Calculated properties

With r²SCAN+rVV10, we obtain for Sb at the Nb position (site 2 of 2) in TaNb$_2$MoS$_8$ in P1 (substitution level 1/4) a DOS near E$_F$ (about ±0.4 eV) of 0.449 states/eV per atom. Calculations on SeO$_2$ in Pmc2$_1$ with GW (G0W0 from r²SCAN) yield a calculated widest DOS gap near the Fermi level E$_F$ of 5.781 eV and a calculated HOMO-LUMO energy gap ΔE$_{HL}$ of 5.781 eV. Calculations on BaRuIn$_3$ in Pm$\bar{3}$m with PBEsol yield a DOS near E$_F$ (about ±0.4 eV) of 0.517 states/eV per atom. With LDA, we obtain for a (001) film of Cr2TeO6 (about 9 Å thick, with Se for the outermost O) a DOS near E$_F$ (about ±0.2 eV) of 0.478 states/eV per atom, a spin polarization near E$_F$ of 23.81 % and a largest single-site spin moment (m$_{max}$) of 2.540 μB. With mBEEF, we obtain for Au substituting for Mn in τ-MnAl in P4/mmm (1 in 16) (remark: doubtful) a cell spin magnetic moment of 41.11 μB. With vdW-DF, we obtain for Fe$_5$Co$_3$PdNi in P4mm a total magnetic moment per atom of 1.96 Bohr magnetons per atom. With PBEsol, we obtain for Pt5Pd3 in P4/mmm (remark: without LO-TO splitting) a highest optical phonon frequency at Γ of 212 1/cm. With MACE-MPA-0 (machine-learned potential), we obtain for Cd at the Tl position (site 1 of 2) in Tl$_6$SI$_4$ in P4/mnc (substitution level 1/24) a substitution energy of 0.80 eV. With PBEsol, we obtain for the (100) surface of Sr2ZnSb2 in Cmc21 (6.9 Å film) a surface energy σ of 0.78 J m-2. With HSE06, we obtain for Ti at the Sc position in ordered Sc$_{0.4}$In$_{0.4}$Ga$_{0.2}$N in Immm (substitution level 1/6) (remark: doubtful: it includes the strain energy of another functional's geometry) a substitution energy of 1.20 eV. Calculations on HgIn2PbBr4 in C2/m with PBEsol+D3(BJ) (remark: doubtful: it relaxed to a cell whose proportions differ from the given one's by over 8%) yield a calculated VBM–CBM gap of 0.86 eV. With OFR2, we obtain for MgYScAl in F$\bar{4}$3m (remark: doubtful: it includes the strain energy of another functional's geometry) a heat of formation of -0.30 eV/atom. With r2SCAN, we obtain for the (100) surface of ScSbTe in I4/mmm (4.1 Å film) an EA of 4.16 eV. Calculations on the (001) facet of Mg$_2$Au$_3$Ag$_4$ in C2/m (d$_{slab}$ = 8.1 Å) with HSE06 yield a calculated VBM–CBM gap of 0.00 eV. Calculations on HfPdGa$_2$ in Pnma with PBEsol yield an isotropic shear modulus μ (Hill approximation) of 73.03 GPa, a Young's modulus E in the Hill approximation of 187.2 GPa, a Voigt-Reuss-Hill Poisson ratio ν$_{VRH}$ of 0.282, a polycrystalline P-wave velocity of 4.688 km/s, a polycrystalline transverse sound velocity of 2.584 km/s and a Debye temperature derived from elastic moduli of 339.5 K. With MACE-MPA-0 (machine-learned potential), we obtain for Ti$_2$RhSi$_2$ in P4/mbm an elastic stiffness c44 of 107.2 GPa, a Voigt-Reuss-Hill Poisson ratio ν$_{VRH}$ of 0.274, a polycrystalline P-wave velocity of 6.737 km/s, a polycrystalline transverse sound velocity of 3.760 km/s and a Debye temperature derived from elastic moduli of 510.6 K.